DFT results

Compound & Symmetry & Case & Method & Result \\
\hline
IrAsTe & Pca2$_{1}$, no. 29 & ε = -2.25% along [010], all other strain components zero & r2SCANh & E$_{onset}$ (α = 10 μm⁻¹) 2.489 eV; reflectivity at 589 nm 41.06 %; n(589 nm) 4.566; imaginary refractive index (589 nm) 0.061; n(193 nm) 2.042; imaginary refractive index (193 nm) 2.849 \\
Au3AgBi2In2 & Cm & - & DFT-PBEsol & V/N 23 Å^3/atom \\